Calculated properties

luzonite-type Ga<sub>3</sub>InN<sub>4</sub>, V<sub>In</sub><sup>0</sup>, In-rich chemical potentials
functional: r²SCAN
defect formation energy without geometry optimisation: 6.11 eV
net moment change: 3 μB

Ga2AlSb3 (I-4m2), neutral Al vacancy, Al-rich
functional: r2SCAN+rVV10
defect formation energy without geometry optimisation: 3.09 eV

orthorhombic BaB<sub>2</sub>Se<sub>6</sub> (Cmce, No. 64), V<sub>Se</sub><sup>0</sup>, at (0.21, 0.19, 0.59), Wyckoff 16g, in the Se-rich regime
functional: r²SCAN
defect formation energy without geometry optimisation: 2.20 eV
net moment change: 0.0 μB

ZnTa2(P2O7)3 (P21/c), neutral P vacancy, site 4e at 0.18 0.6 0.34, P-rich
functional: r²SCAN
defect formation energy without geometry optimisation: 16.18 eV
net moment change: 1 μB

orthorhombic TiLu<sub>2</sub>O<sub>5</sub> (Pnma, No. 62), V<sub>O</sub><sup>0</sup>, O-rich chemical potential, lattice site 4c, frac. coords. [0.26, 0.25, 0.39]
functional: r²SCAN
defect formation energy without geometry optimisation: 6.02 eV
net moment change: 0.0 μB

orthorhombic Te<sub>2</sub>SO<sub>7</sub> (Pmn2<sub>1</sub>, No. 31), V<sub>O</sub><sup>0</sup>, Wyckoff position 4b (0.14, 0.48, 0.36), in the O-rich limit
functional: r2SCAN+rVV10
defect formation energy without geometry optimisation: 3.04 eV
net moment change: 0.0 μB

monoclinic barium bismuth oxide (C2/m, No. 12), V<sub>O</sub><sup>0</sup>, 4i site at (0.26, 0, 0.19), O-rich conditions
functional: r²SCAN
defect formation energy without geometry optimisation: 2.73 eV
net moment change: 0.0 μB

Ca3AsN (Pnma), neutral N vacancy, N-rich
functional: r²SCAN
defect formation energy without geometry optimisation: 4.18 eV

cubic Al<sub>4</sub>GeS<sub>4</sub> (Pa-3, No. 205), V<sub>Al</sub><sup>0</sup>, Al-rich chemical potential, lattice site 8c, frac. coords. [0.22, 0.22, 0.22]
functional: r²SCAN
defect formation energy without geometry optimisation: 5.02 eV
net moment change: 0.9 μB

tetragonal Mn<sub>4</sub>Si<sub>7</sub> (P-4c2, No. 116), V<sub>Mn</sub><sup>0</sup>, 4i site at (0, 0.5, 0.31), Mn-rich conditions
functional: r²SCAN
defect formation energy without geometry optimisation: 3.01 eV
net moment change: 3 μB

monoclinic CdRb<sub>2</sub>P<sub>2</sub>O<sub>7</sub> (P2<sub>1</sub>/c, No. 14), V<sub>Rb</sub><sup>0</sup>, lattice site 4e, (x, y, z) = (0.24, 0.02, 0.39), at the Rb-rich chemical potential
functional: r²SCAN
defect formation energy without geometry optimisation: 5.56 eV
net moment change: 1 μB

tetragonal Cd<sub>2</sub>GeSiP<sub>4</sub> (I-4, No. 82), V<sub>Cd</sub><sup>0</sup>, Cd-rich chemical potential, lattice site 2c, frac. coords. [0, 0.5, 0.25]
functional: r²SCAN
defect formation energy without geometry optimisation: 3.53 eV

Chevrel-phase Mo<sub>3</sub>Te<sub>4</sub>, V<sub>Mo</sub><sup>0</sup>, Mo-rich chemical potentials
functional: r²SCAN
defect formation energy without geometry optimisation: 2.44 eV
net moment change: 0.0 μB

hexagonal Sn<sub>2</sub>In<sub>3</sub>PtY<sub>3</sub> (P-62m, No. 189), V<sub>In</sub><sup>0</sup>, In-rich chemical potentials
functional: r²SCAN
defect formation energy without geometry optimisation: 0.90 eV
net moment change: 0.0 μB

orthorhombic PdSr<sub>2</sub>O<sub>3</sub> (Immm, No. 71), V<sub>Sr</sub><sup>0</sup>, Sr-rich chemical potentials
functional: r²SCAN
defect formation energy without geometry optimisation: 8.30 eV

triclinic Cu<sub>5</sub>Ba<sub>10</sub>O<sub>17</sub> (P-1, No. 2), V<sub>O</sub><sup>0</sup>, 2i site at (0.41, 0.3, 0.7), O-rich conditions
functional: r²SCAN
defect formation energy without geometry optimisation: 0.95 eV
net moment change: 0.3 μB

monoclinic C<sub>14</sub>H<sub>8</sub>Cu<sub>2</sub>N<sub>6</sub>O (C2/c, No. 15), V<sub>Cu</sub><sup>0</sup>, Cu-rich chemical potentials
functional: r2SCAN+rVV10
defect formation energy without geometry optimisation: 2.92 eV

monoclinic NbSrF<sub>7</sub> (P2<sub>1</sub>/m, No. 11), V<sub>F</sub><sup>0</sup>, lattice site 2e, (x, y, z) = (0.17, 0.25, 0.95), at the F-rich chemical potential
functional: r²SCAN
defect formation energy without geometry optimisation: 5.37 eV
net moment change: 1 μB

SrAg2Sn2 (I4/mmm), neutral Ag vacancy, Ag-rich
functional: r²SCAN
defect formation energy without geometry optimisation: 0.84 eV
net moment change: 0.0 μB

hexagonal GaPtZr (P-62m, No. 189), V<sub>Zr</sub><sup>0</sup>, Zr-rich chemical potentials
functional: r²SCAN
remark: Another defect let the crystal relax to a form that is 8 meV per atom lower, so the crystal may be unstable, though in a metal so small a gain may come from the sampling of k-points
defect formation energy without geometry optimisation: 3.75 eV
net moment change: 0.0 μB

tetragonal Al<sub>8</sub>Cu<sub>4</sub>Pr (I4/mmm, No. 139), V<sub>Cu</sub><sup>0</sup>, Cu-rich chemical potentials
functional: r²SCAN
defect formation energy without geometry optimisation: 1.14 eV
change in total magnetic moment excluding 4f moments: 0.0 μB

α-AgGaO2 (R-3m), neutral Ga vacancy, Ga-rich
functional: r²SCAN
defect formation energy without geometry optimisation: 10.00 eV

Li2CdPb (Fm-3m), neutral Cd vacancy, Cd-rich
functional: r²SCAN
defect formation energy without geometry optimisation: 0.59 eV

tetragonal Os<sub>2</sub>YbSi<sub>2</sub> (I4/mmm, No. 139), V<sub>Os</sub><sup>0</sup>, Os-rich chemical potentials
functional: r²SCAN
defect formation energy without geometry optimisation: 1.89 eV
net moment change: 0.0 μB